r2SCAN+rVV10 run on Pt (111) (Fm-3m)/BeSiN2 (010) (Pna21) stack, fit 3 finished: shortest distance across the interface = 2.09 Å, interface dipole = 0.856 eV
r2SCAN+rVV10 run on Hf3AlN (001) (Cmcm)/SrGa4O7 (110) (C2/c) stack finished: shortest distance across the interface = 1.84 Å, interface dipole = 0.987 eV
r2SCAN+rVV10 run on Ta (111) (Im-3m)/V2MoO8 (010) (Cmm2) stack finished: shortest distance across the interface = 2.00 Å, interface dipole = -2.78 eV
r2SCAN+rVV10 run on Al (111) (Fm-3m)/Mg2Sn (111) (Fm-3m) stack finished: shortest distance across the interface = 2.82 Å, interface dipole = 0.802 eV